{"formula": "ordered K0.5Na0.5H2N", "sg": "Pm", "case": "at 4.5 GPa", "xc": "r2SCAN", "remark": "doubtful", "hole mass (harmonic mean over directions) [m_e]": 1.233}
{"formula": "Pb2TiSnO6", "sg": "Pmm2", "case": "+1.5% biaxial strain in the (001) plane, other dimensions held", "xc": "PBEsol", "hole mass (harmonic mean over directions) [m_e]": 0.620, "energy relative to the unstrained cell [meV/atom]": 5.502, "mean in-plane stress, positive in tension [GPa]": 4.730}
{"formula": "ordered ScIn0.5Ga0.5Se3", "sg": "R3", "xc": "PBEsol", "remark": "doubtful", "hole mass (harmonic mean over directions) [m_e]": 0.663}
{"formula": "ordered MoS0.5Se1.5", "case": "sheet", "xc": "PBE", "hole mass (harmonic mean over directions) [m_e]": 0.651}
{"formula": "Sb2SeTe2", "case": "sheet, -1.5% uniaxial strain along a shortest lattice vector", "xc": "PBEsol", "hole mass (harmonic mean over directions) [m_e]": 0.254, "energy relative to the unstrained cell [meV/atom]": 1.324, "uniaxial stress, positive in tension [N/m]": -0.931}
{"formula": "In2BiSe4", "sg": "P4/nnc", "xc": "r2SCAN", "hole mass (harmonic mean over directions) [m_e]": 1.476}
{"formula": "TiSiC2", "sg": "R3m", "xc": "SCAN", "hole mass (harmonic mean over directions) [m_e]": 1.367}
{"formula": "θ-Al2O3", "xc": "SCAN", "hole mass (harmonic mean over directions) [m_e]": 3.889}